First-principles data

## TcIn14ZnO24 (P-1, triclinic)
r²SCAN results
formation energy: -1.8 eV per atom

## TiZr2O6 (P42/mnm, tetragonal)
r²SCAN results
formation energy: -3.5 eV per atom

## Fe2Mn6V7 (P4/mmm, tetragonal)
r²SCAN results
formation energy: -0.2 eV per atom

## Cs2Ba (P63/mmc)
r²SCAN+rVV10 results
formation energy: 0.1 eV per atom

## silver(I) perrhenate (AgReO4) (I41/a, tetragonal)
r²SCAN+rVV10 results
formation energy: -1.4 eV per atom
measured: formation enthalpy = -176 kcal/mol, or -1.27 eV/atom (298 K)

## Au2NbTi2B4 (P-3, trigonal)
r²SCAN results
formation energy: -0.8 eV per atom

## Sn10HgAs30 (R-3m, rhombohedral)
r²SCAN+rVV10 results
formation energy: 0.0 eV per atom

## Na5InC12(BH4)2 (P21/m, monoclinic)
r²SCAN+rVV10 results
formation energy: -0.2 eV per atom

## scandium sesquitelluride (Sc2Te3) (P63/mcm, hexagonal)
r²SCAN+rVV10 results
formation energy: -1.4 eV per atom

## AgLa2SbO6 (P21/c, monoclinic)
r²SCAN results
formation energy: -2.5 eV per atom

## BiGaCl4 (P-4)
r²SCAN results
formation energy: -1.1 eV per atom

## Sc2HfC2Br (P63/mmc)
r²SCAN results
formation energy: -1.2 eV per atom

## Si15C16P (Pm, monoclinic)
r²SCANh results
formation energy: -0.2 eV per atom

## Ti2GaGeSbTe (P-4m2)
r²SCAN results
formation energy: -0.5 eV per atom

## Zr2Hf5Ca3N10 (R-3m, rhombohedral)
r²SCAN results
formation energy: -1.9 eV per atom

## AuBaAs (P63/mmc, hexagonal)
r²SCAN results
formation energy: -1.1 eV per atom